DFT results

formula & case & theory & remark & quadrupole coupling C_Q of ⁶⁷Zn [MHz] \\
\hline
reduced-density amorphous InGaZnO4 (ρ = 5.24 g cm⁻³) & Zn atom (bonded to 4 O; 3.65 Å from the defect) at interstitial H (charge -1; as a hydroxyl; nearest metals Ga at 2.5 Å, In at 2.6 Å, Zn at 2.8 Å, In at 3.0 Å and In at 3.1 Å) & HSE06 on r2SCAN geometries & such values missed their lab check; a learned potential made the glass; metals trap two of the electrons, and in HSE06 such forms are almost never as stable as charge +1 & -18.4 \\